Calculated properties

According to r²SCAN, NaLi(N3)2 [C2/m] has a formation energy of -0.14 eV/atom.
At the r²SCAN level, Sr4Fe4O11 [I4/mmm] shows a formation energy of -2.34 eV/atom.